compound & case & method & remark & result \\
\hline
β-Si$_{3}$N$_{4}$ (0001) surface without adsorbates & N atom (in C2H6N; bonded to 2 C, and to Si of the surface) of reacted Ti(NMe2)4 (split into C6H18N3Ti (on N and Si) and C2H6N (on Si)), surface coverage 0.67 nm⁻² & r2SCAN ΔSCF on r2SCAN+rVV10 geometries & its lab check passed, but had no case like this; the surface is metastable, as it has a lower form; other products may be lower & core-level N 1s binding energy (from the vacuum level of the adsorbate-free surface, calibrated to one measured line) 403.82 eV; core-level N 1s binding-energy shift (relative to the substrate's own line) 1.18 eV; initial-state part of the N 1s shift (relative to the substrate's own line) 0.97 eV; final-state (screening) part of the N 1s shift (relative to the substrate's own line) 0.21 eV \\
(101) facet of SiO$_{2}$ in the α-cristobalite phase capped with 4.9 F per nm² & N atom (in C2H6N; bonded to 2 C, and to Si of the surface) of reacted ZrCp(NMe2)3 (split into C9H17FN2Zr (with F from the slab, with no bond to the surface) and C2H6N (on Si)), surface coverage 0.61 nm⁻² & HSE06 ΔSCF on r2SCAN+rVV10 geometries & its lab check passed, but had no case like this; other products may be lower & core-level N 1s binding energy (from the vacuum level of the adsorbate-free surface, calibrated to one measured line) 404.61 eV \\
bare TiN(100) & N atom (in C3H8N; bonded to 2 C, and to Ti of the surface) of the adsorbed product of the step Zr(NEtMe)4 → Zr(NEtMe)3* + NEtMe*, coverage 0.86 per nm² & PBEsol ΔSCF on r2SCAN+rVV10 geometries & its lab check passed, but had no case like this; the product may have lower forms; the hole is probably overscreened in this small cell & core-level N 1s binding energy (from the Fermi level, calibrated to one measured line) 397.98 eV; core-level N 1s binding-energy shift (relative to the substrate's own line) 0.55 eV \\
hydroxylated ($\bar{1}$11) facet of m-HfO$_{2}$ bearing 2.3 terminal and 2.3 bridging OH groups plus 2.3 adsorbed H$_{2}$O per nm² & N atom (in C6H19HfN3; bonded to 2 C and Hf) of reacted Hf(NMe2)4 (split into C6H19HfN3 (with H from the slab, on Hf and O) and C2H7N (with H from the slab, with no bond to the surface)), surface coverage 0.76 nm⁻² & HSE06 ΔSCF on r2SCAN+rVV10 geometries & its lab check passed, but had no case like this; other products may be lower & core-level N 1s binding energy (from the vacuum level of the adsorbate-free surface, calibrated to one measured line) 402.46 eV \\